Formula; Space group; Case; Method; Remark; Franck–Condon relaxation energy in charge state +1 after a vertical transition from charge state 0 [eV]; S (q = +1, from the q = 0 geometry); Effective phonon energy ħΩ in charge state +1, along the +1/0 configuration coordinate [meV]; Franck–Condon relaxation energy in charge state 0 after a vertical transition from charge state +1 [eV]; S (q = 0, from the q = +1 geometry); Effective phonon energy ħΩ in charge state 0, along the +1/0 configuration coordinate [meV]
monoclinic HfO2; P2_1/c; S_{O} defect, on the O site with 3 Hf neighbours at a mean 2.08 Å, net spin 1 μB at charge +1 and 0 μB at charge 0; r²SCAN; "it has rearranged away from the named sites; one charge is never the lowest (negative U); such values missed their lab check"; 0.87; 24; 28; 1.23; 32; 34